According to PET-MAD-S 1.6 (machine-learned potential), Pb4Te3Se (Pm-3m) (+2% uniaxial strain along [110]) has an energy relative to the unstrained cell of 1.459 meV/atom and a uniaxial stress, positive in tension of 0.681 GPa.

According to PBEsol, VTaBe2C2 (No. 187) has a density of states within about 0.2 eV of the Fermi level of 0.459 states/eV per atom.